DFT results

Q: What does HSE06 give for F₇KTeXe (space group No. 63)?
A: The calculated least direct gap is 3.83 eV.

Q: What does r2SCANh give for CaN2 (space group I4/mmm)?
A: The calculated least direct gap is 1.46 eV, the density is 2.91 g/cm³ and the energy above competing phases is -60 meV/atom.